DFT results

freestanding (001)-oriented HfO2 thin film 6 cation layers thick, cut from the ferroelectric orthorhombic Pca2_1 phase, polar axis along c, 1 × (O → 2 Cl) per face per 26 Å² cell, face polarity as cut
functional: r2SCAN+rVV10
remark: not checked against measurements; the film left that phase as it relaxed, and what it became depends on the search
interlayer relaxation between cation layers 1 and 2 relative to the bulk (numbered from the positive polar surface): -5.4 %
interlayer relaxation between cation layers 2 and 3 relative to the bulk (numbered from the positive polar surface): 11.8 %
interlayer relaxation between cation layers 3 and 4 relative to the bulk (numbered from the positive polar surface): -8.7 %
interlayer relaxation between cation layers 4 and 5 relative to the bulk (numbered from the positive polar surface): 11.8 %
interlayer relaxation between cation layers 5 and 6 relative to the bulk (numbered from the positive polar surface): -5.7 %

hydroxyl-terminated anatase-phase TiO2(001) carrying 4.7 singly coordinated OH groups per nm², after 3.1 OH groups per nm² were each replaced by one Br, surface area of 1.28 nm² per cell
functional: r2SCAN+rVV10
shift of the vacuum level from the unmodified surface, relative to the potential deep in the slab: 0.58 eV

reaction MoCp2* → Mo(cyclo[CCHCHCHCH])(Cp)* + H* on Si-terminated tetragonal MoSi2(112)
functional: rev-vdW-DF2
remark: the barrier may be too low, as DFT didn't follow the whole path
C-H bond length in the transition state (breaking bond): 1.62 Å
absolute value of the transition-state imaginary frequency, frozen slab: 719 1/cm
net adsorbate charge at the transition state from Bader analysis: -1.47 e
zero-point energy contribution to the forward activation barrier: -0.19 eV

clean RuAl(110), Si atom (bonded to 3 H and Cl) of intact adsorbed SiH3Cl, adsorbed at an areal density of 1.00/nm²
functional: RPBE ΔSCF on r2SCAN+rVV10 geometries
remark: not checked against measurements; at best metastable, as a reacted form is lower
chemical shift of the silicon 2p3/2 binding energy relative to silicon bound to 3 H and Cl in SiH3Cl vapour, after adding the work function that the surface has before adsorption: -1.87 eV

clean Re(0001) surface, recoil ejection of Re from the surface, kick along the outward normal to the Re atom, which has 9 Re-Re bonds to the surface and is outermost, 0.79 nm² cell at 0 K
functional: RPBE on r2SCAN geometries
remark: the same calculation in r2SCAN missed its lab check on differences between elements' cohesive energies
vertical dissociation energy for removing a neutral rhenium atom at fixed geometry: 9.57 eV

gaseous N-methylmethanimine (MeNCH2), N atom (bonded to 2 C), isolated gas-phase molecule
functional: r2SCAN ΔSCF on r2SCAN+rVV10 geometries
N 1s ionization potential (IP, relative to vacuum, aligned to one experimental line): 405.16 eV
ΔE_B(N 1s) relative to N bound to 3 H in NH3(g): -0.36 eV
ΔBE_initial(N 1s) vs. N bonded to 3 H in NH3(g): 0.70 eV
final-state contribution to the N 1s core-level shift relative to N bonded to 3 H in gas-phase NH3: -1.06 eV

a-In–Ga–Zn–O with cation ratio In:Ga:Zn = 4:1:1, O atom (neighbours Ga at 1.86 Å (which has 4 O), Zn at 2.12 Å (4 O), In at 2.16 Å (5 O), Zn at 2.18 Å (4 O); 2.54 Å from the defect) at an O vacancy (charge +2; the missing O was bonded to 1 In, 1 Ga and 2 Zn; nearest metals In at 2.3 Å, Zn at 2.4 Å, Zn at 2.5 Å, Ga at 3.1 Å and Zn at 3.2 Å)
functional: r2SCAN ΔSCF
remark: not checked against measurements; a learned potential made the glass; includes a lasting rearrangement of the glass; without the cell's charged background, about 0.2 eV higher per unit of positive charge
oxygen 1s core-level binding energy minus its mean value in the film without defects: 0.82 eV

Ti(N(CH3)2) adsorbed on Al-terminated γ-TiAl(110)
functional: rev-vdW-DF2
remark: this method missed its lab check
formation energy (reference phases: Ti(s), CH4(g), NH3(g), H2(g)): 0.91 eV

a rearranged form of α-cristobalite SiO2(101) with NH2, after replacing 3.7 NH2 per nm² by Cl, 1.63 nm² cell
functional: HSE06//r2SCAN+rVV10
remark: the surface is metastable, as it has a lower form
E_HOMO of the slab's top half (vs. vacuum level): -7.70 eV
lowest unoccupied state in the upper half of the slab, referenced to the vacuum level: -1.26 eV

a-In–Ga–Zn–O with cation ratio In:Ga:Zn = 1:3:6, O atom (bonded to 1 Ga and 2 Zn at 1.79 to 2.04 Å), pristine, quenched model 3
functional: HSE06 on r2SCAN geometries
remark: such values missed their lab check; a learned potential made the glass
oxygen-17 quadrupolar coupling C_Q: 4.72 MHz

conversion of surface-bound cyclo[C(CC)CCHCCHCH] to cyclo[C(CC)CCCCHCH] by O adatoms, with OH* as co-product, on Ru(10-11)
functional: rev-vdW-DF2
remark: this method missed its lab check
transition-state energy relative to the separately adsorbed reactants: 1.62 eV

neutral complex [Zr(NH3)(OH)4(H2O)] in water, distorted octahedral singlet complex
functional: B3LYP-D4/C-PCM with no outer waters
largest harmonic vibrational wave number ν̃: 3849 1/cm

B1-phase Al0.75Sc0.25N with Si occupying 6.25% of the cation sites and 2.08% of the cation sites vacant for charge compensation, unstressed, disorder represented by a single Al32Sc12Si3N48 quasirandom cell
functional: r2SCAN+rVV10
mean Bader net atomic charge on aluminum: 2.53 e
mean Bader net atomic charge on scandium: 1.89 e
mean Bader net atomic charge on silicon: 3.09 e
mean Bader net atomic charge on nitrogen: -2.35 e

Al(CH3)Cl2(ads) → Al(CH3)Cl(ads) + Cl(ads) on IrAl(110) with mixed Al/Ir termination
functional: harmonic transition-state theory on optB88-vdW//rev-vdW-DF2
remark: the same calculation in rev-vdW-DF2 missed its lab check on barriers
200 °C forward rate constant, log10(k/s⁻¹): 9.8
300 °C forward rate constant, log10(k/s⁻¹): 10.4
400 °C forward rate constant, log10(k/s⁻¹): 10.8
log10 of the reverse reaction rate per site in s⁻¹ at unit coverages and 300 °C: 10.6
log10 γ at 300 °C, γ = reaction probability per gas-surface collision: 0.0

gas-phase dissociative electron attachment e⁻ + BCl2(acac) → BCl2⁻ + acac, acac: acetylacetonato
functional: ωB97M-V//ωB97X-D3(BJ)
remark: not checked against measurements
thermochemical threshold at 0 K: 4.41 eV

gas-phase dissociative electron attachment e⁻ + SiF3(StBu) → SiF3 + StBu⁻
functional: r2SCAN-D4//ωB97X-D3(BJ)
remark: not checked against measurements
thermochemical threshold at 0 K: 1.94 eV

clean Cu(111) surface, reaction HexSH → SH* + C6H13* (HexSH = hexanethiol), A = 0.88 nm² per cell
functional: optB88-vdW//r2SCAN+rVV10
remark: not checked against measurements
reaction energy before product desorption, relative to the separated reactants: -1.03 eV

HNi2 in P-3m1, trigonal
functional: RPBE//rev-vdW-DF2
remark: only collinear orders in a small cell were searched
net magnetisation per formula unit: 0.34 μ_B
largest atomic magnetic moment: 0.17 μ_B

carbon at the coincidence-lattice interface of molybdenum (110) with the oxygen-terminated (0001) face of α-quartz SiO2, solute coverage 1 atom per 1.19 nm², 17:6 coincidence cell, 4.7° rotation, SiO2 strained -0.9% and -4.3%
functional: PBEsol
remark: not checked against measurements; an idealized interface, with no sites tried inside the SiO2; the partner has distorted
minimum segregation energy over all sites, relative to an interstitial site in bulk Mo (negative if bound): -1.31 eV

TiN(001)/amorphous HfO2/TiN(001) with an excess of 5.2 O atoms nm⁻², O atom (bonded to 3 Hf at 2.04 to 2.18 Å; 2.5 Å from the defect's centre; 4.4 Å into the amorphous HfO2 from the electrode's outer plane) at interstitial O (4.3 Å into the amorphous HfO2 from the electrode's outer plane) in a stack
functional: LAK ΔSCF on r2SCAN geometries
remark: atoms' shifts narrowly missed their lab check; one small model of the interface; the stack has a lower, rebuilt form; includes a wider rearrangement of the stack; atoms move off their sites; the shift's zero is unsure by a few tenths of an eV
E_B(O 1s) − ⟨E_B⟩(O 1s in defect-free amorphous HfO2, 3–5.5 Å from the metal): -0.35 eV

polar orthorhombic (Pca21) Hf0.5Zr0.5O2 with Y on 6.25% of the cation sites and compensating vacancies on 1.56% of the O sites, (111) film at -3% biaxial strain, one quasi-random Hf15Zr15Y2O63 cell, single domain, axis 1 the long one and 3 along the polarization as counted from fluorite
functional: LDA
remark: not checked against measurements
C11: 429 GPa
C22: 411 GPa
C33: 385 GPa
C23: 145 GPa
C13: 179 GPa
C12: 210 GPa

Ca-Zr co-doped wurtzite AlN with 12.5% Ca and 12.5% Zr on the cation sites, unstressed, disorder represented by a single Al36Ca6Zr6N48 quasirandom cell
functional: r2SCAN+rVV10
c-axis longitudinal speed of sound under open-circuit conditions: 8.78 km/s

Mo(110) at a terrace loading of 8.0 O/nm², etch step *MoO + *O → MoO2(g) (the Mo is an adatom, and takes O from the terrace), surface area of 1.12 nm² per cell
functional: RPBE//r2SCAN+rVV10
remark: not checked against measurements
E_TS − E_IS: 0.55 eV
reverse barrier from the adsorbed products: 0.20 eV

WBr4(ads) on W(110)
functional: detailed balance with unit sticking on optB88-vdW//rev-vdW-DF2
remark: the same calculation in rev-vdW-DF2 missed its lab check on binding energies; some starts fell apart, so it may be short-lived
common logarithm of the desorption rate coefficient k_des in s⁻¹ at 200 °C: -41.2
common logarithm of the desorption rate coefficient k_des in s⁻¹ at 300 °C: -30.8
common logarithm of the desorption rate coefficient k_des in s⁻¹ at 400 °C: -23.6